Simulation summary

compound  symmetry  system  theory  remark  result
TaVPd2  P4mm, No. 99  -  rev-vdW-DF2  -  density of states within about 0.2 eV of the Fermi level 0.913 states/eV per atom; mean Fermi velocity 2.801 10⁵ m/s
TiNbNi2Zn2  P-3m1, No. 164  +2% strain along [1-100], no Poisson relaxation  optB88-vdW  -  density of states within about 0.2 eV of the Fermi level 0.481 states/eV per atom
Sc2S  P-3m1, No. 164  -  DFT (r2SCAN)  -  density of states within about 0.2 eV of the Fermi level 0.994 states/eV per atom; mean Fermi velocity 2.389 10⁵ m/s
ZrPtZn  P-62m, No. 189  -  hybrid DFT (HSE06)  -  density of states within about 0.2 eV of the Fermi level 0.493 states/eV per atom
BaAsF  Cmcm, No. 63  -  rev-vdW-DF2  doubtful  density of states within about 0.2 eV of the Fermi level 0.172 states/eV per atom
ErMnCo4  F-43m  -  DFT (PBEsol)  -  density of states within about 0.2 eV of the Fermi level 1.449 states/eV per atom; spin polarisation near the Fermi level -75.44 %; largest spin moment on one atom 3.603 μB
Hf2InC (hafnium indium carbide)  R3m, No. 160  -  DFT-LDA  -  density of states within about 0.2 eV of the Fermi level 0.237 states/eV per atom; mean Fermi velocity 6.188 10⁵ m/s
Ti5Rh3  P4/mmm, No. 123  -  DFT-LDA  -  density of states within about 0.2 eV of the Fermi level 0.790 states/eV per atom
LaAuZn3  I4mm  on the lattice of SrAuZn3  r2SCAN+SOC  -  density of states within about 0.2 eV of the Fermi level 0.682 states/eV per atom
Mo4AlSiN2  P-6m2  -  hybrid DFT (HSE06)  -  density of states within about 0.2 eV of the Fermi level 0.579 states/eV per atom
Sr2MnO2Cl2  I4/mmm, No. 139  ε_[001] = +1.6%, uniaxial  DFT (PBEsol)  -  density of states within about 0.2 eV of the Fermi level 0.322 states/eV per atom; spin polarisation near the Fermi level -71.46 %; largest spin moment on one atom 3.474 μB; energy relative to the unstrained cell 0.810 meV/atom; uniaxial stress, positive in tension 0.898 GPa
BaSrPdGa  R3m, No. 160  at p = 4 GPa  vdW-DF2  -  density of states within about 0.2 eV of the Fermi level 1.045 states/eV per atom; mean Fermi velocity 2.936 10⁵ m/s
Y2C (diyttrium carbide)  P-3m1, No. 164  -  LDA+SOC  -  density of states within about 0.2 eV of the Fermi level 1.041 states/eV per atom; mean Fermi velocity 2.211 10⁵ m/s
MoP  P-6m2  +1.2% shear strain between [11-20] and [0001]  WC  -  density of states within about 0.2 eV of the Fermi level 0.407 states/eV per atom; mean Fermi velocity 6.020 10⁵ m/s
Sn7C  P-43m, No. 215  +3% shear deformation between [001] and [110]  DFT (PBEsol)  -  density of states within about 0.2 eV of the Fermi level 0.371 states/eV per atom; energy relative to the unstrained cell 1.627 meV/atom; shear stress 0.601 GPa
Dy2CuAu  Fm-3m, No. 225  -  hybrid DFT (HSE06)  -  density of states within about 0.2 eV of the Fermi level 2.936 states/eV per atom; spin polarisation near the Fermi level -86.42 %; largest spin moment on one atom 4.925 μB